First-principles data

[PET-OMat-S+D3(BJ) (machine-learned potential)] MgAg2SnSe4 (space group I-42m), cadmium incorporated on the silver sublattice, 1 out of 10: substitutional energy = -0.66 eV
[DFT-PBEsol] V4MoCr3 (space group Pmmm), neutral chromium-site vacancy (14-fold site), 32 atoms per supercell, pure elements as reference: formation energy E_f = 3.15 eV